Computed values

Compound; Symmetry; Case; Theory; Remark; Result
cubic diamond (carbon); -; B_C–O_C center, charge -2, spin 1/2, about C1 symmetry, nucleus: O with 1 C at 1.34 Å and 1 B at 1.44 Å, part of the defect, 1.99 Å from the atom with the most spin; PBEsol on HSE06 geometries; -; "isotropic hyperfine interaction with the oxygen-17 nucleus -44.5 MHz; axial component of the ¹⁷O hyperfine tensor, (A∥ − A_iso)/2 -17.7 MHz; oxygen-17 quadrupole coupling constant (QCC) -9.65 MHz; spin density integrated over the atom's Voronoi cell 0.114 electrons"
gallium nitride; -; Mn_Ga–S_N center, charge +1, spin 2, about Cs symmetry, nucleus: Ga with 4 N at 1.92 to 1.97 Å, 2.87 Å from the atom with the most spin, mean of 2 alike; r²SCAN on HSE06 geometries; "the isotropic part lacks core polarization; in a test radical the isotropic part was over 25% off the all-electron value"; "A_iso(⁶⁹Ga) 14.0 MHz; anisotropic part (A∥ − a_iso)/2 of the ⁶⁹Ga hyperfine interaction 1.07 MHz"
amorphous In-Ga-Zn oxide (In:Ga:Zn = 1:3:6); -; "Zn atom (bonded to 4 O; 3.70 Å from the defect) at an O vacancy with one H 2.5 Å away (charge -1; as H on metal; the missing O was bonded to 1 Ga and 2 Zn; the metals nearest to the vacant site are Zn at 1.3 Å, Ga at 1.7 Å, Ga at 2.8 Å, Zn at 2.9 Å and Zn at 3.4 Å)"; HSE06 on r²SCAN geometries; "such values missed their lab check; a learned potential made the glass; metals trap two of the electrons, and in HSE06 such forms are almost never as stable as charge +1"; ⁶⁷Zn C_Q 32.2 MHz
conversion of H₂O* and O* into 2 OH* on RuAl(110) terminated by both aluminum and ruthenium; -; -; harmonic transition-state theory on RPBE//rev-vdW-DF2; -; "log10 of the forward rate constant in s⁻¹ at 200 °C, per site at unit coverages 7.7; log10 of the forward rate constant in s⁻¹ at 300 °C, per site at unit coverages 8.4; log10 of the forward rate constant in s⁻¹ at 400 °C, per site at unit coverages 8.9; log10 of the reverse rate coefficient in s⁻¹ per surface site at 300 °C, for unit coverages of the reacting species 7.9"
h-boron nitride; P6₃/mmc; Be_B–C_N center, at the measured lattice, charge +1, spin 1/2, about Cs symmetry, nucleus: B with 3 N at 1.44 to 1.46 Å, 1.46 Å from the atom with the most spin, mean of 2 alike, the higher in isotropic coupling's size of 2 such; DD-PBE0 on HSE06 geometries; -; "a_iso(¹¹B) -12.9 MHz; A_dip(¹¹B) (A∥ = A_iso + 2A_dip) 3.42 MHz; nuclear quadrupole coupling constant of ¹¹B 3.81 MHz; spin density integrated over the atom's Voronoi cell 0.002 electrons"
platinum; Fm3̄m; Br interstitial migration; r²SCAN+rVV10 on rescaled r²SCAN geometries; "not checked against measurements; run without spin, though r2SCAN would give the crystal moments; the small cell strains the interstitial, raising its energy; the small cell strains the saddle, raising its energy"; "3D migration energy barrier Em without zero-point correction 0.50 eV; ZPE-corrected 3D migration barrier (ZPE from r2SCAN) 0.48 eV"
reaction CoCp(CO)2* → CoCp(CO)* + CO* on Co/Si-terminated CoSi(100) precovered with 5.1 I per nm²; -; cell cross-section 1.56 nm^2; harmonic transition-state theory on r²SCAN+rVV10//rev-vdW-DF2; "the same calculation in rev-vdW-DF2 missed its lab check on clean surfaces' barriers; the energy of spin polarization is rev-vdW-DF2's; the slab's lower magnetic state isn't used; may be too fast, as any rise to the separated fragments isn't counted"; "200 °C forward rate constant, log10(k/s⁻¹) 6.6; 300 °C forward rate constant, log10(k/s⁻¹) 7.6; 400 °C forward rate constant, log10(k/s⁻¹) 8.4; decadic logarithm of the reactive sticking coefficient at 300 °C in the absence of blocking by the layer -6.5"
HfO2; Pca21; La on Hf's site next to a vacancy of O, charge 0, spin 1/2, on the O site with 3 Hf at a mean 2.10 Å, about C1 symmetry, nucleus: Hf with 6 O at 2.04 to 2.20 Å, with the most spin; r²SCAN on HSE06 geometries; the electron may be partly the host's own; spin density integrated over the atom's Voronoi cell 0.266 electrons
*SiH₃CH₃ decomposition to *CH₃ + *SiH₃ over the Si-terminated (101̄2) facet of NbSi₂ already covered by 16.9 Nb adatoms per nm²; -; cell cross-section 1.53 nm^2; r²SCAN+rVV10//rev-vdW-DF2; "the same calculation in rev-vdW-DF2 missed its lab check on clean surfaces' barriers; the surface itself rearranges; the layer rearranges into a lower form than its reference; the layer is metastable; only an estimate, as no saddle converged"; ETS − E(gas-phase reactant) -2.16 eV
non-crystalline In-Ga oxide of metal composition In:Ga = 1:5; -; "Ga atom (bonded to 5 O; 3.89 Å from the defect) at an O vacancy holding one H (charge +1; as H on metal; the missing O was bonded to 3 Ga; nearest metals Ga at 1.9 Å, Ga at 2.2 Å, Ga at 2.5 Å, Ga at 3.4 Å and Ga at 3.4 Å)"; r²SCAN; "such values missed their lab check; a learned potential made the glass; includes a lasting rearrangement of the glass"; "gallium-71 quadrupolar coupling C_Q 20.9 MHz; quadrupolar asymmetry parameter ηQ 0.59"
CaMgSi₂O₆ glass; -; reaction Mg-O + NH3 → Mg-NH2 + H-O of one molecule with one Mg-O bond, bond with the minimum transition-state energy among those sampled; r²SCAN+rVV10; "barely checked against measurements; a learned potential made the glass; probably about 0.2 eV too low, to judge by coupled cluster on molecules; the search is unsure in glasses with a metal; not counting bonds whose product is barely a minimum"; barrier to reaction from the molecule's energetically most favourable state beside the bond 1.29 eV
H-covered Si(100)-(2×1) at 1 ML (one H per dimer atom); -; "reaction Si-H* + Ni(iPr-amd)2 → Si-Ni(iPr-amd)* + HiPr-amd (ligand exchange on a hydrogen-ended surface; iPr-amd = N,N'-diisopropylacetamidinato), periodic surface cell, 1.18 nm²"; r²SCAN+rVV10; crowded by its periodic images; "TS distance between the H and N atoms that become bonded 1.69 Å; TS distance between the Ni and Si atoms that become bonded 2.80 Å; transition-state interatomic distance of the Si–H bond broken in the reaction 1.63 Å; TS bond length of the shorter of the two Ni–N bonds that are cleaved 1.96 Å; R(Ni-N) in the transition-state geometry, longer of the two bonds broken 2.89 Å; lower bound on the magnitude of the imaginary frequency at the transition state 460 cm⁻¹"
bare CoSi2(111), ending in a Si-Co-Si trilayer; -; ordered monolayer of the amine C10H6F17N (R-NH2 → RNH2*, R = 1H,1H,2H,2H-perfluorodecyl), molecules packed at 2.34 per nm², 2 to a cell; optB88-vdW on rev-vdW-DF2 geometries; "not checked against measurements; noisy by about 0.05 eV"; bare-substrate work function 5.32 eV
SiO₂/Si(001) (model 3); -; "O atom (bonded to 2 Si at 1.62 to 1.63 Å with an angle of 146°; 2.3 Å from the defect's centre; 4.5 Å into the amorphous SiO2 from the interface) at an O vacancy (charge 0; 5.6 Å into the amorphous SiO2 from the interface) in a stack"; PBEsol ΔSCF on HSE06 geometries; "atoms' shifts narrowly missed their lab check; one small model of the interface"; "ΔEB(O 1s) referenced to the average line position inside the a-SiO₂ layer without the defect -0.33 eV; initial-state (IS) core-level shift ΔEIS of O 1s, with the mean binding energy inside the defect-free amorphous SiO₂ taken as zero 0.03 eV; O 1s binding energy shift arising from final-state effects, relative to the average line inside the amorphous SiO₂ in the absence of the defect -0.36 eV"
gaseous Ru(Me-amd)(CO)2; -; name: dicarbonyl(N,N'-dimethylacetamidinato)ruthenium; binary-encounter-Bethe (BEB) theory on G0W0 levels//ωB97X-D3(BJ); not checked against measurements; "electron-impact TICS at 50 eV 26.6 Å²; electron-impact TICS at 70 eV 28.4 Å²; electron-impact TICS at 100 eV 28.0 Å²; electron-impact TICS at 200 eV 22.7 Å²; electron-impact TICS at 500 eV 13.6 Å²; electron-impact TICS at 1000 eV 8.33 Å²"
amorphous Ga-Zn oxide (Ga:Zn = 1:1); -; "O atom (bonded to 2 Ga and 1 Zn; 2.68 Å from the defect) at interstitial H (charge -1; as a hydroxyl; nearest metals Zn at 2.4 Å, Ga at 2.4 Å, Zn at 2.4 Å, Zn at 2.6 Å and Ga at 3.2 Å)"; r²SCAN; "not checked against measurements; a learned potential made the glass; metals trap two of the electrons; includes a lasting rearrangement of the glass; without the cell's charged background, about 0.2 eV higher per unit of positive charge; with the core hole its sign may differ"; "initial-state O 1s core-level binding energy shift relative to the O average in the defect-free film 0.02 eV; O 1s binding energy shift in the initial-state approximation, relative to the same atom without the defect -0.05 eV"
rutile titanium dioxide; -; Ru_Ti, spin state with total moment 1 μB for defect charge +3 and 2 μB for defect charge +2; HSE06; "depends on the cell's size; the host also self-traps holes; such energies were too low in their lab check"; vertical optical transition energy for hole ionization at q = +3 1.24 eV
the reaction Si3H8* + F* → SiH3SiH2SiH2* + HF* on Si-terminated C54-TiSi2(111) precovered with 13.2 F per nm²; -; 1.36 nm² cell; harmonic transition-state theory on r²SCAN+rVV10//rev-vdW-DF2; "the same calculation in rev-vdW-DF2 missed its lab check on clean surfaces' barriers; the surface itself rearranges; the layer rearranges into a lower form than its reference; it may split as it lands; the layer has a lower arrangement that the search missed; the barrier may be too high, as the path starts above the reactants' lowest state; the search may have missed a lower arrangement of the layer; may include a further rebuilding of the surface; the layer is metastable; may be too fast, as any rise to the separated fragments isn't counted"; "log10 of the forward rate constant in s⁻¹ at 200 °C, per site at unit coverages -17.0; log10 of the forward rate constant in s⁻¹ at 300 °C, per site at unit coverages -12.0; log10 of the forward rate constant in s⁻¹ at 400 °C, per site at unit coverages -8.4"
ferroelectric lithium niobate; -; Rh_Li; r²SCAN; the spin is unsure; "number of unpaired electrons (q = +5) 3; number of unpaired electrons (q = +4) 2; number of unpaired electrons (q = +3) 1; number of unpaired electrons (q = +2) 0.0; number of unpaired electrons (q = 0) 2; number of unpaired electrons (q = -2) 0.0"
the gas-phase ligand exchange Mo(CH2CHCH2)4 + SiH2Cl2 → Mo(CH2CHCH2)3Cl + SiH2ClCH2CHCH2; -; -; ωB97X-D3(BJ); -; "activation entropy at 298 K and 1 bar relative to the separated reactants on the singlet surface -159.0 J/(mol K); ZPVE term in the enthalpy barrier for the singlet channel with respect to infinitely separated reactants -0.8 kJ/mol"
reaction Mo(N(CH3)2)4(g) + 2 CH3OH(g) → Mo(s) + 4 HN(CH3)2(g) + 2 HCHO(g); -; -; r²SCAN+rVV10//rev-vdW-DF2; this method missed its lab check, putting depositions too far uphill; "E_elec(products) − E_elec(reactants) 0.88 eV; Gibbs reaction energy at 200 °C, all gases at 1 bar each -1.45 eV; Gibbs reaction energy at 300 °C, all gases at 1 bar each -1.90 eV; Gibbs reaction energy at 400 °C, all gases at 1 bar each -2.34 eV"
wurtzite beryllium oxide; -; P_Be, q = +1, defect density 1×10²⁰ cm⁻³, without phonon-carrier scattering; PBEsol (partly with r²SCAN force constants) + T-matrix and Boltzmann transport; "the same calculation in r2SCAN missed its lab check on dopants that give free carriers; the defect's scattering is probably a little low; from a small supercell, whose images affect the defect strongly; rough, as an atom is too loosely held to be harmonic"; "lattice thermal conductivity perpendicular to the c axis at 300 K 114 W m-1 K-1; lattice thermal conductivity along the c axis at 300 K 127 W m-1 K-1"
nonpolar o-phase (Pbcn) ZrO₂ (111) film with 5 layers of metal ions and vacuum on both sides; -; indexed in a 5.0 × 5.6 × 5.2 Å basis, double-sided HF adsorption, 1 per side per 48 Å² cell; r²SCAN+rVV10; "not checked against measurements; the Pbcn crystal isn't quite a minimum; it may have no barrier to the lower form; sensitive to the arrangement of H; only metastable"; "average bond length of 2-fold cation-coordinated OH at the termination with the lower vacuum level 2.24 Å; mean q_Bader of OH bound to 2 cations (face with lower E_vac) -0.68 e"
reaction Rh(CH2CHCHCH2)(Cp)* + O* → Rh(cyclo[CCHCHCHCH])(CH2CHCHCH2)* + OH* on Rh(111) precovered with 10.2 O per nm²; -; cell cross-section 1.57 nm^2; RPBE//rev-vdW-DF2; "the barrier may be too high, as the path starts above the reactants' lowest state; the clean surface's cell may differ in width; it binds differently on the clean surface"; change in transition-state energy from the clean surface, with both energies relative to the gas 2.01 eV
magnesium oxide; -; Ti_Mg–Vac_O center, charge -1, spin 3/2, about C4v symmetry, nucleus: O with 5 Mg at 2.01 to 2.12 Å and 1 Ti at 2.24 Å, 2.24 Å from the atom with the most spin, mean of 4 alike; r²SCAN on HSE06 geometries; in a test radical the isotropic part was over 25% off the all-electron value; "isotropic hyperfine interaction with the oxygen-17 nucleus -5.02 MHz; axial component of the ¹⁷O hyperfine tensor, (A∥ − A_iso)/2 1.25 MHz"
the reaction (Cp)* → CHCHCHCHCH* on Al-terminated Ni2Al3(10-11); -; -; RPBE//rev-vdW-DF2; not checked against measurements; energy change of the surface reaction, each species adsorbed on its own 0.31 eV
nickel monoaluminide; Pm3̄m; vacancy-mediated Ca diffusion, from Ca_Ni plus V_Ni, ground-state pair has Ca moved to the Al sublattice, rich-limit chemical potentials from the elements or vanishing vacancy formation energy, competing compounds neglected; r²SCAN; "this method missed its lab check; may not be converged with the cell's size; an upper bound; diffusion in real samples may be far faster"; "Ea for diffusion, equilibrium cv, Ni-rich 3.69 eV; Ea for diffusion, equilibrium cv, Al-rich 2.63 eV"
amorphous Si3N4 with 4.3 F and 4.3 NH per nm²; -; "etch step (*N)SiF3 + CF4(g) → *N(CF3) + SiF4(g) (CF4 breaking the last Si-N back bond; once the site has reacted with 2 HF), at the Si that starts bonded to F at 1.57, F at 1.58, F at 1.58 and N at 1.67 Å, whose 1.67 Å bond breaks, 1.16 nm² cell"; r²SCAN+rVV10; "one patch of a glass that a learned potential made; one site of one small amorphous model; the surface is metastable, as it has a lower form"; ZPE(adsorbed reactant state) − ZPE(separated reactants) 0.01 eV
O vacancy with added 2 H near the interface of amorphous Al2O3 on ZnO(11-20); -; at a depth of 0.5 Å in the ZnO from interface 1; HSE06; "one site in one model; shallow levels aren't counted; the passivant doesn't stay bonded at the defect; a nearby site is lower; a lower state of another sort isn't counted"; "q(EF = E_VBM), ZnO 4 e; q(EF = E_CBM), ZnO 2 e"
non-crystalline Ga-Zn oxide of metal composition Ga:Zn = 1:5; -; "Zn atom (neighbours O at 1.83, 1.88 and 1.90 Å; nearest metal Zn at 2.90 Å; 2.32 Å from the defect) at an O vacancy (charge +2; the missing O was bonded to 4 Zn; nearest metals Zn at 1.9 Å, Zn at 2.0 Å, Zn at 2.3 Å, Zn at 2.4 Å and Ga at 2.9 Å)"; r²SCAN; "such values missed their lab check; a learned potential made the glass"; "⁶⁷Zn C_Q 60.0 MHz; quadrupolar asymmetry parameter ηQ 0.31"
the aqueous cleavage of the Zn-Se bond of Zn(OH)(H2O)2-SeH (a cluster model of ZnSe) by HCl; -; 3 further explicit waters, etchant at 1 mol/L, its parts already together, a path on which the metal first binds the new group; r²SCAN-D4/SMD//B3LYP-D4; "this method missed its lab check; the metal has fewer neighbors than in many solids, so may react far more easily than its film; the metal may hold too few waters; ωB97M-V's barriers on metals are below measured ones"; "effective activation Gibbs energy at 25 °C (maximum rise above the lowest preceding minimum, reactants included) 55.7 kJ/mol; log₁₀(k_TST/s⁻¹) per bond (25 °C, [preassociated etchant] = 1 M) 3.0"
sinoite (disilicon dinitride oxide); -; Co_Si, charge -1, spin 2, about C1 symmetry, nucleus: N with 2 Si at 1.68 Å and 1 Co at 1.88 Å, 1.88 Å from the atom with the most spin; HSE06; -; spin-up minus spin-down p occupation in the atom's PAW sphere 0.125 electrons